{"compound": "amorphous HfO2 surface bearing 6.7 OH groups per nm²", "system": "tricarbonyl(cycloheptatriene)molybdenum adsorbed, 1.19 nm² cell", "method": "r2SCAN+rVV10", "remark": "one patch of a glass that a learned potential made", "minimum O(molecule)–Hf(surface) distance [Å]": 2.47, "minimum O(molecule)–H(surface) distance [Å]": 2.25, "q_Bader of the adsorbed molecule [e]": -0.01}